First-principles data

D019 WIr<sub>3</sub>(0001) surface [P6<sub>3</sub>/mmc], thickness t = 8.8 Å
functional: rev-vdW-DF2
WF: 5.64 eV

ordered InP<sub>0.5</sub>Sb<sub>0.5</sub>, (11-20) surface slab, slab thickness ca. 9 Å, Miller indices {110} referred to the underlying cubic lattice
functional: DFT (PBE)
CBM depth below vacuum: 4.01 eV

Sc<sub>2</sub>Ni<sub>2</sub>Sn(100) surface [P4/mbm], thickness t = 3.6 Å
functional: DFT (PBE)
surface energy γ: 1.41 J m⁻²

InGaAlAs<sub>3</sub>(11-20) surface [P3m1], thickness t = 8.3 Å
functional: DFT (PBE)
surface energy γ: 0.52 J m⁻²

yttrium tetraboride (YB<sub>4</sub>) [P4/mbm], (100) surface, thickness t = 7.1 Å
functional: r2SCAN meta-GGA
remark: doubtful: it includes the strain energy of another functional's geometry
surface energy γ: 2.53 J m⁻²

ordered ScAl<sub>0.5</sub>Ga<sub>0.5</sub>O<sub>3</sub> [Cm]
functional: r2SCAN meta-GGA
volume per atom: 11.6 Å³ per atom

Ag [Fm-3m], (110) surface, 8.5 Å film
functional: revPBE
WF: 4.02 eV
experiment: work function 4.52 eV (single crystal, (110) face, photoelectric)

polar orthorhombic zirconium(IV) oxide(010) surface, thickness t = 15.2 Å
functional: SevenNet-l3i5+D3(BJ) (machine-learned potential)
surface energy γ: 1.96 J m⁻²
experiment: ZrO2 (amorphous): mean surface energy 0.5 J/m² (surface in air, drop solution calorimetry)